At the GGA-PBE level, CsRbSc2Se4 (space group C2/m, #12) (-1.5% uniaxial strain along [001]) shows a maximum first-shell Se–neighbour separation r_max of 2.780 Å and an average transverse strain of 0.371 %.

At the PBE+D3(BJ) level, Mo4Se4TeS3 (space group Cm) (+2% uniaxial strain along [100]) shows a maximum first-shell Se–neighbour separation r_max of 2.526 Å and an average transverse strain of -0.166 %.

At the PBE+D3(BJ) level, In3Sb3SeTe8 (space group Cm, #8) (+1.6% biaxial strain in the (001) plane) shows a maximum first-shell Se–neighbour separation r_max of 2.776 Å and a relative change in the (001) interplanar spacing of -2.184 %.

At the PBE+D3(BJ) level, HfPtSe4 (space group C2/m) (+2.4% biaxial strain in the (100) plane) shows a maximum first-shell Se–neighbour separation r_max of 2.686 Å and a relative change in the (100) interplanar spacing of -2.440 %.

According to PBE+D3(BJ), Bi2Se3 (space group Pnma, #62) (-0.8% biaxial strain in the (010) plane) has a maximum first-shell Se–neighbour separation r_max of 3.103 Å and a relative change in the (010) interplanar spacing of 0.568 %.

At the GGA-PBEsol level, ordered MgS0.25Se0.75 (space group Pm, #6) (-1.2% uniaxial strain along [001]) shows a maximum first-shell Se–neighbour separation r_max of 2.582 Å and an average transverse strain of 0.442 %.

According to PBE+D3(BJ), ordered SnS1.75Se0.25 (space group Cm, #8) (-2% uniaxial strain along [001]) has a maximum first-shell Se–neighbour separation r_max of 2.694 Å and an average transverse strain of 0.582 %.

According to r²SCAN, Ta3VSe10 (space group Amm2, #38) has a maximum first-shell Se–neighbour separation r_max of 2.622 Å.

According to r²SCAN, Cd4S2SeTe (space group Cm, #8) (-1% biaxial strain in the (001) plane) has a maximum first-shell Se–neighbour separation r_max of 2.689 Å and a relative change in the (001) interplanar spacing of 1.184 %.

According to rev-vdW-DF2, PdSe2O5 (space group C2/c, #15) (-1% biaxial strain in the (010) plane) has a maximum first-shell Se–neighbour separation r_max of 1.822 Å and a relative change in the (010) interplanar spacing of 0.635 %.

At the r2SCAN+D3(BJ) level, Se (space group P21/c) (-1% biaxial strain in the (001) plane) shows a maximum first-shell Se–neighbour separation r_max of 2.359 Å.

According to PBE+D3(BJ), BiSbSe3 (space group Cm, #8) (at 3 GPa) has a maximum first-shell Se–neighbour separation r_max of 3.042 Å and a ΔV/V_0 of -7.282 %.

According to PBE+D3(BJ), ordered SnS1.25Se0.75 (space group Cm, #8) (at 2 GPa) has a maximum first-shell Se–neighbour separation r_max of 2.692 Å and a ΔV/V_0 of -5.490 %.

According to GGA-PBEsol, ordered PdTe0.5Se1.5 (space group P21, #4) (+1% uniaxial strain along [001]) has a maximum first-shell Se–neighbour separation r_max of 2.668 Å and an average transverse strain of -0.361 %.

According to GGA-PBEsol, PbSnSSe (space group Pmm2) (-1.5% uniaxial strain along [001]) has a maximum first-shell Se–neighbour separation r_max of 3.001 Å and an average transverse strain of 0.442 %.

According to PBE+D3(BJ), TeSe11 (space group C2, #5) (+1.2% biaxial strain in the (001) plane) has a maximum first-shell Se–neighbour separation r_max of 2.625 Å and a relative change in the (001) interplanar spacing of -0.684 %.

At the GGA-PBEsol level, P2Se5 (space group Fdd2) (-1.2% biaxial strain in the (100) plane) shows a maximum first-shell Se–neighbour separation r_max of 2.357 Å and a relative change in the (100) interplanar spacing of 0.459 %.

According to PBE+D3(BJ), AuAlSe2 (space group Pmn21, #31) (+1.2% uniaxial strain along [100]) has a maximum first-shell Se–neighbour separation r_max of 2.609 Å and an average transverse strain of -0.623 %.

According to PBE+D3(BJ), InGaSeTe (space group Cm, #8) (+0.75% biaxial strain in the (100) plane) has a maximum first-shell Se–neighbour separation r_max of 2.661 Å and a relative change in the (100) interplanar spacing of -0.579 %.

At the GGA-PBE level, Pb6S3SeTe2 (space group C2/m, #12) (-0.5% biaxial strain in the (100) plane) shows a maximum first-shell Se–neighbour separation r_max of 3.131 Å and a relative change in the (100) interplanar spacing of 0.363 %.

According to rev-vdW-DF2, MoSeTe (space group Pm, #6) (+0.5% uniaxial strain along [001]) has a maximum first-shell Se–neighbour separation r_max of 2.562 Å and an average transverse strain of -0.035 %.

According to GGA-PBE, ZrSnSe4 (space group Imma, #74) (+1% biaxial strain in the (100) plane) has a maximum first-shell Se–neighbour separation r_max of 2.837 Å and a relative change in the (100) interplanar spacing of -0.594 %.

According to rVV10, ordered GeS0.25Se0.75 (space group Pm, #6) (+1.2% uniaxial strain along [100]) has a maximum first-shell Se–neighbour separation r_max of 2.634 Å and an average transverse strain of -0.366 %.

At the PBE+D3(BJ) level, InGaSSe (space group Pm, #6) (-0.75% uniaxial strain along [100]) shows a maximum first-shell Se–neighbour separation r_max of 2.618 Å and an average transverse strain of 0.194 %.